First-principles data

| Compound | Symmetry | Theory | Minimum first-shell distance around P [Å] | Longest P–neighbour distance in the first coordination sphere [Å] |
|---|---|---|---|---|
| Ba4PRh | C2/m | r2SCAN meta-GGA | 3.140 | 3.150 |
| Ga3In3P2Sb4 | Cm | GGA-PBEsol | 2.438 | 2.633 |
| beta-GeO8P2Sr | - | r2SCAN meta-GGA | 1.504 | 1.556 |
| As4Ga5InP2 | Pm | HSE06 hybrid DFT | 2.378 | 2.544 |
| AsPTa | P2/c | r2SCAN meta-GGA | 2.246 | 2.985 |